Calculated properties

Formula; Space group; Case; Method; Remark; Result
cristobalite-like germanium diselenide; I-42d, #122; Cd dopant on a Ge site (Cd_Ge), chemical potentials referenced to the elemental phases; rev-vdW-DF2 with HSE06 band edges; not checked against measurements; "defect formation energy with E_F halfway between the VBM and CBM 0.85 eV; most stable charge state with the Fermi level at midgap -1 e"
amorphous In-Zn-O with In:Zn = 2:1; -; "In atom (bonded to 6 O; 2.48 Å from the defect) at interstitial H (charge -1; as a hydroxyl; nearest metals In at 2.5 Å, Zn at 2.5 Å, In at 2.6 Å, In at 2.7 Å and In at 3.0 Å)"; LAK on r2SCAN geometries; "such values missed their lab check, which had only other elements; a learned potential made the glass; it may ionize in a larger cell; metals trap two of the electrons, and in HSE06 such forms are almost never as stable as charge +1"; ¹¹⁵In nuclear quadrupole coupling constant (C_Q) 221 MHz
S diffusing along the (11-24)[1-100] STGB of hcp Ru; -; -; PBEsol; the same calculation in r2SCAN missed its lab check; "activation energy Q for diffusion parallel to [1-100], incl. any defect formation 2.18 eV; activation energy Q for diffusion parallel to [22-4-3], incl. any defect formation 2.16 eV"
Si27C18O45H54 model of porous organosilicate glass (SiCOH) with two methyls for every three silicon atoms; -; reaction Si-CH3 + H2S → Si-SH + CH4 of one molecule with one Si-CH3 bond, for the bond with the lowest-lying transition state identified; rev-vdW-DF2 on r2SCAN+rVV10 geometries; "barely checked against measurements; the glass is a bond-switching model; probably about 0.2 eV too low, to judge by coupled cluster on molecules"; transition-state energy above the molecule's lowest state beside the bond 2.38 eV
reaction Mo(CH2CHCH2)Cp(CO)2* → Mo(cyclo[CCHCHCHCH])(CH2CHCH2)(CO)2* + H* on Mo(321) precovered with 10.8 H per nm²; -; lateral cell area: 1.67 nm²; harmonic transition-state theory on r2SCAN+rVV10//rev-vdW-DF2; "the same calculation in rev-vdW-DF2 missed its lab check on clean surfaces' barriers; an adsorbate's ring lies on the surface, and has nearly left its metal; the barrier may be too high, as the path starts above the reactants' lowest state; the barrier may be too low, as DFT didn't follow the whole path; may be too fast, as any rise to the separated fragments isn't counted"; "log10(k_1/s⁻¹), forward step, T = 200 °C 3.6; log10(k_1/s⁻¹), forward step, T = 300 °C 5.5; log10(k_1/s⁻¹), forward step, T = 400 °C 6.9"
Si3N4/Al0.25Ga0.75N structure with polar interfaces; -; "N atom (bonded to 2 Al at 1.76 to 1.83 Å and 1 Ga at 1.89 Å; 2.8 Å from the defect's centre; 1.2 Å into the Al0.25Ga0.75N from the interface at the N face (000-1) of Al0.25Ga0.75N) at an N vacancy (charge +3; 3.3 Å into the Al0.25Ga0.75N from the interface at the N face (000-1) of Al0.25Ga0.75N) in a stack"; PBEsol ΔSCF on HSE06 geometries; "atoms' shifts narrowly missed their lab check; one small model of the interface; not converged with the cell's size"; "XPS binding-energy shift of N 1s from the same atom's defect-free value -0.66 eV; ΔE_B^initial(N 1s) vs. the same atom without the defect -0.55 eV"
Ge(100)-(2×1), with one H on each dimer atom; -; recoil ejection of H from the surface, kick along the outward normal to the H atom, which has 1 H-Ge bond to the surface and is outermost, 1.28 nm² cell at 0 K; r2SCAN; -; "d(H–Ge) for the bond to the surface before the kick 1.55 Å; Bader charge on the kicked H atom before the kick -0.28 e"
β-silicon nitride; P63/m, #176; Re dopant on a Si site (Re_Si), charge 0, spin 1/2, about Cs symmetry, nucleus: Si with 4 N at 1.71 to 1.75 Å, 2.98 Å from the atom with the most spin, mean of 2 alike; HSE06; the isotropic part lacks core polarization; "²⁹Si A-tensor principal component of least magnitude -0.04 MHz; ²⁹Si hyperfine parameter A_2 (principal values ordered by magnitude) -1.00 MHz; largest-magnitude principal component of A(²⁹Si) -3.42 MHz"
amorphous In-Ga-Zn oxide (In:Ga:Zn = 3:1:1); -; "O atom (neighbours Ga at 1.80 Å (which has 4 O), In at 2.04 Å (5 O), In at 2.32 Å (6 O); 3.34 Å from the defect) at an O vacancy holding one H (charge -1; as H on metal; the missing O was bonded to 2 In and 2 Zn; nearest metals Zn at 1.7 Å, In at 2.2 Å, Zn at 2.3 Å, In at 2.6 Å and Zn at 3.7 Å)"; r2SCAN; "not checked against measurements; a learned potential made the glass; it may ionize in a larger cell; metals trap two of the electrons, and in HSE06 such forms are almost never as stable as charge +1; without the cell's charged background, about 0.2 eV higher per unit of positive charge; with the core hole its sign may differ"; "O 1s BE shift (initial state only) vs. mean O BE of the defect-free film -0.32 eV; initial-state O 1s core-level shift (CLS) from the same atom's binding energy in the pristine structure -0.84 eV"
amorphous In-Ga-Zn-O (In:Ga:Zn = 1:4:1); -; "O atom (bonded to 1 In and 2 Ga; 1.91 Å from the defect) at interstitial H (charge -1; as a hydroxyl; nearest metals Ga at 2.5 Å, Ga at 2.6 Å, In at 2.8 Å, Ga at 2.8 Å and Ga at 3.6 Å)"; r2SCAN; "such values missed their lab check; a learned potential made the glass; metals trap two of the electrons, and in HSE06 such forms are almost never as stable as charge +1; the sign means little, as η is near 1"; "¹⁷O quadrupole coupling C_Q (eQV_zz/h) -4.00 MHz; electric-field-gradient (EFG) asymmetry η 0.98"
initially bare monoclinic WO3 (001) surface at a HCl coverage of 1.8 nm⁻²; -; removal of one surface atom as H2O(g), A = 1.08 nm² per surface cell; RPBE//r2SCAN+rVV10; "not checked against measurements; an upper bound"; lowest removal energy found among the sites, with any ligands supplied by the surface 0.51 eV
bare (001)-oriented monoclinic HfO2, reconstructed; -; one impact of a neutral 25 eV Ar atom, normal incidence, b = 1.65 Å and 1.17 Å to O atoms at 0.1 Å and 1.7 Å below the top respectively, T_s = 0 K, depth counted from the highest atom of the host, positive below; r2SCAN molecular dynamics; one trajectory, not a mean; "nearest-neighbor distance d_NN of the projectile at 34.6 fs 1.82 Å; nearest-neighbor distance d_NN of the projectile at 40.8 fs 2.02 Å; nearest-neighbor distance d_NN of the projectile at 85.1 fs 2.21 Å; nearest-neighbor distance d_NN of the projectile at 143.1 fs 2.54 Å; nearest-neighbor distance d_NN of the projectile at 185.1 fs 3.00 Å; nearest-neighbor distance d_NN of the projectile at 242.1 fs 3.84 Å"
wurtzite AlN; P63mc; C on N's site next to Ti on Al's site, charge -1, Cs symmetry, atom: the defect's C, with 3 Al and 1 Ti as neighbours; HSE06 at r2SCAN's lattice; -; highest single-atom vibrational wavenumber with all other atoms frozen 771 1/cm
amorphous Ga-Zn-O with Ga:Zn = 2:1; -; "O atom (bonded to 2 Ga and 1 Zn; 3.55 Å from the defect) at interstitial H (charge -1; as a hydroxyl; nearest metals Ga at 2.4 Å, Ga at 2.6 Å, Ga at 2.9 Å, Zn at 3.0 Å and Ga at 3.1 Å)"; LAK on r2SCAN geometries; "such values missed their lab check; a learned potential made the glass; metals trap two of the electrons"; ¹⁷O quadrupole coupling C_Q (eQV_zz/h) 6.03 MHz
corundum (aluminum oxide); -; Ni dopant on an Al site (Ni_Al), total magnetization (μB): 0 for q = +1, 1 for q = 0; r2SCAN; such barriers missed their lab check, and real ones can be far lower; "classical barrier for hole capture at charge state 0 (configuration-coordinate diagram) 0.02 eV; nonradiative hole capture barrier in the Marcus approximation, charge state 0 before capture 0.01 eV"
amorphous InGaZnO4 slab bearing 6.9 OH per square nanometer of surface; -; band of the O-H stretch of weakly hydrogen-bonded OH bonded to two Zn (one mode per cell) at the reacting site after the step O-H* + O-MoO2Cl* → (O)2MoO2* + HCl (earlier: MoO2Cl2 binds at O-H and loses Cl as HCl), A_cell = 1.2 nm²; r2SCAN+rVV10; "such values missed their lab check in r2SCAN+rVV10; one small patch, and a learned potential made the glass; the product may have lower forms; rough for a hydrogen-bonded group"; anharmonic wavenumber estimated from a Morse potential 3587 1/cm
a 3-atom Sb cluster on bare Si(100), with buckled dimers (p(2×2)); -; lowest form found, unreacted with the surface; r2SCAN+rVV10; this method missed its lab check; mean adsorption energy per atom relative to free atoms (positive = exothermic) 3.32 eV
4H-SiC (P63mc) with Ti on 1.56% of the Si sites (7.6×10²⁰ cm⁻³); -; periodic array of neutral dopants, site beside 4 C (quasi-cubic), at the undoped r2SCAN lattice, site symmetry 3m, no spin-orbit coupling; r2SCAN; "not checked against measurements; another form is close in energy, and other methods may prefer it"; "ΔE of the lowest split CBM level (doped minus undoped) -0.081 eV; spectral weight of the lowest level of the split conduction band edge 51 %; shift with doping of the next-to-lowest level of the split conduction band minimum (CBM) 0.001 eV; fraction of conduction-band-edge spectral weight in the second lowest of the split levels 35 %; ΔE on doping (3rd-lowest sublevel of the split CB edge) 0.219 eV; spectral weight of level 3 (third-lowest in energy) of the split conduction band edge 8 %"
polar Pca2₁ HfO2 containing Be on 3.12% of cation sites together with compensating O-site vacancies on 1.56% of O sites; -; uniform switching with polar-spacer interchange, (111) film, ε_biax = 0%, one quasirandom Hf31BeO63 cell; r2SCAN+rVV10; "not checked against measurements; another path to the same state is lower"; energy barrier to polarisation reversal, ΔE_b 93.7 meV per formula unit
gas-phase dissociative electron attachment e⁻ + AsMe2(OSiMe3) → AsMe2⁻ + OSiMe3; -; -; PBE0-D3(BJ)//ωB97X-D3(BJ); not checked against measurements; thermodynamic threshold (T = 0 K) 3.04 eV
hexagonal hafnium; P63/mmc, #194; Pt in solid solution; RPBE on r2SCAN geometries; the same calculation in r2SCAN missed its lab check on differences between solutes; Q_vac (equilibrium, from the most stable site) 2.84 eV
[Hf(C7H3NO4)(OH)2(H2O)2](aq); -; "pentagonal bipyramidal, singlet, ligand bound by 2 carboxyl O and 1 ring N; ligand, in any protonation state: dipicolinate"; ωB97M-V/SMD//B3LYP-D4 with 12 explicit outer waters; -; total intrinsic atomic orbital (IAO) charge on the outer waters 0.06 e
alpha-quartz silica; -; Sn–Hf defect pair (Sn_Si–Hf_Si), charge -1, spin 1/2, about C1 symmetry, nucleus: O with 1 Si at 1.59 Å and 1 Sn at 2.06 Å, 2.06 Å from the atom with the most spin; PBEsol on HSE06 geometries; a lower, rearranged state exists; "isotropic hyperfine parameter a for ¹⁷O -87.6 MHz; axial component of the ¹⁷O hyperfine tensor, (A∥ − A_iso)/2 -27.6 MHz; ¹⁷O nuclear quadrupole coupling e²Qq/h 3.92 MHz; spin-up minus spin-down electron count in the atom's Voronoi cell 0.175 electrons"
Al; Fm-3m; randomly placed W atoms on Al sites, 12.0 per 100 lattice sites; r2SCAN on PBEsol geometries; -; "approx. Al share of PDOS(E_F) 38 %; approx. W share of PDOS(E_F) 62 %"
non-crystalline Al2O3 layer over a non-crystalline InGaZnO4 underlayer; -; "added F atom (bonded to 1 Ga at 1.93 Å and 1 Zn at 2.11 Å with an angle of 117°; 2.6 Å into the amorphous InGaZnO4 from the interface) at Sn on Ga's site with added F (charge 0; 2.8 Å into the amorphous InGaZnO4 from the interface) in a stack"; HSE06 ΔSCF; "atoms' shifts narrowly missed their lab check; one small model of the interface; includes a wider rearrangement of the stack"; F 1s photoelectron binding energy E_b (from the a-InGaZnO4 valence-band top, scale anchored to one experimental line) 681.41 eV
cubic diamond (carbon); -; substitutional Ga atom (Ga_C), charge 0, spin 1/2, about C3v symmetry, nucleus: Ga with 4 C at 1.78 to 1.86 Å, part of the defect, 1.86 Å from the atom with the most spin; PBEsol on HSE06 geometries; -; "e²qQ/h for ⁶⁹Ga 71.5 MHz; spin-up minus spin-down electron count in the atom's Voronoi cell 0.067 electrons"
gaseous GeMeCl3; -; name: trichloro(methyl)germane; binary-encounter-Bethe (BEB) theory on G0W0 levels//ωB97X-D3(BJ); not checked against measurements; "total electron-impact ionization cross section Q_ion(100 eV) 15.4 Å²; total electron-impact ionization cross section Q_ion(200 eV) 11.8 Å²; total electron-impact ionization cross section Q_ion(500 eV) 6.73 Å²; total electron-impact ionization cross section Q_ion(1000 eV) 4.02 Å²"
an O vacancy with added H near the interface of monoclinic HfO2(001) on amorphous SiO2; -; 5.9 Å into the monoclinic HfO2 from interface 1; HSE06; "one site in one model; not checked against measurements"; passivation reaction energy (negative if exothermic) exchanging atoms with H2 molecules (Fermi level at mid-gap of monoclinic HfO2) -0.78 eV
the gas-phase ligand exchange HfF4 + Ga(CH3)3 → Hf(CH3)F3 + Ga(CH3)2F; -; -; ωB97X-D3(BJ); -; "ΔS_r(T = 298 K, P = 1 bar) 23.0 J/(mol K); vibrational zero-point term in Δ_rH -1.6 kJ mol⁻¹"
N_O defect near the interface between amorphous SiO2 and the amorphous InGaZnO4 beneath it; -; within a-SiO2, 5.5 Å beyond interface 1, first shell of 2 Si; r2SCAN; "one site in one model; the same calculation in HSE06 missed its lab check"; effective correlation energy U for defect charge q = 0 1.93 eV
migration of S along a Σ3 [1-10](111) symmetric tilt grain boundary in fcc-Ir; -; -; RPBE; "the same calculation in r2SCAN missed its lab check; the defect probably lies lower away from the boundary"; "E_m of the S interstitial/interstitialcy along [1-10] 1.34 eV; E_m of the S interstitial/interstitialcy along [11-2] 1.34 eV"
a single Pt adatom on Ta(100); -; -; r2SCAN+rVV10; -; energy change on exchange with a top-layer atom 1.576 eV